Simulation summary

Formula & Space group & System & Theory & Strain energy per atom [meV per atom] & σ (uniaxial, tension positive) [GPa] \\
\hline
WS2 & P63/mmc & -1% uniaxial strain along [11-20] & PBE+D3(BJ) & 1.346 & -2.505 \\